formula; space group; functional; result
Tl5At2F3; C2/m; r2SCAN shifted to the HSE06 gap + SOC; "static refractive index n(0) 2.65; high-frequency dielectric constant ε∞ 7.05; refractive index at 589 nm 3.37; static electronic birefringence 0.180; birefringence at 589 nm 0.419; threshold energy for direct absorption of 1 per micrometer 2.14 eV"
Ni6SiAs; P4/mmm; DFT (r2SCAN); "interband imaginary permittivity ε″ at 0.5 eV 38; interband imaginary permittivity ε″ at 0.75 eV 25; interband imaginary permittivity ε″ at 1 eV 40; interband imaginary permittivity ε″ at 1.25 eV 53; interband imaginary permittivity ε″ at 1.5 eV 58; interband imaginary permittivity ε″ at 2 eV 27"
Rb2PaSi3O9; P6_3/m; DFT (r2SCAN); "average volume of rubidium atoms by Bader partitioning 27.4 Å³; average volume of protactinium atoms by Bader partitioning 18.0 Å³; average volume of silicon atoms by Bader partitioning 2.8 Å³; average volume of oxygen atoms by Bader partitioning 17.9 Å³"
AgMgAlCl6; P-31c; DFT (r2SCAN); "per-atom electron population of the occupied Ag(4d) states 9.9; band center ε_4d − E_VBM of occupied Ag states -1.38 eV; per-atom electron population of the occupied Al(3p) states 1.5; per-atom electron population of the occupied Cl(3p) states 5.6; band center ε_3p − E_VBM of occupied Cl states -2.55 eV"
RbAlThSe4; P21/m; r2SCAN+rVV10; "principal component of the electric field gradient at the rubidium site 2.11 ×10²¹ V/m²; η of the EFG at Rb 0.46; modulus of the rubidium nuclear quadrupole coupling e²Qq/h 6.83 MHz; highest-frequency Rb NQR line 3.53 MHz; principal component of the electric field gradient at the aluminum site -1.12 ×10²¹ V/m²; η of the EFG at Al 0.61"
C2H9BKN; P21/c; r2SCAN+rVV10; "C44 4.9 GPa; C55 6.7 GPa; C66 5.7 GPa; C15 2.7 GPa; C25 0.2 GPa; C35 -0.2 GPa"
intermetallic Ba8NiAu2; C2/m; DFT (r2SCAN); total magnetic moment per atom 0.01 μ_B/atom
caustic potash (KOH); P2_1/c; DFT (r2SCAN); "per-atom electron population of the occupied K(3p) states 6.0; band center ε_3p − E_VBM of occupied K states -11.94 eV; per-atom electron population of the occupied O(2p) states 5.2; band center ε_2p − E_VBM of occupied O states -1.34 eV; per-atom electron population of the occupied H(1s) states 0.3; band center ε_1s − E_VBM of occupied H states -4.23 eV"
Y6GaSe3S2; C2/m; DFT (r2SCAN); "absorption cross section per particle volume (C_abs/V) for a small sphere immersed in water, 400 to 700 nm 25 μm²/μm³; absorption cross section per particle volume (C_abs/V) for a small sphere immersed in water, 700 to 1350 nm 15 μm²/μm³"
ordered K1.5Na0.5Te; Ibam; r2SCAN+rVV10; CBM effective mass 0.27 m0
Ni3Cu3Zn2; Pmmm; DFT (r2SCAN); "spectral width of the indefinite-permittivity range 0.00 eV; absorptive part ε2 of the interband dielectric function averaged from 800 to 2500 nm 37"
HgCdTe2; Cm; hybrid DFT (HSE06); "calculated direct gap Eg^dir 0.73 eV; bandgap calculated with spin–orbit coupling (SOC) 0.43 eV; calculated minimum vertical band gap in the presence of SOC 0.43 eV"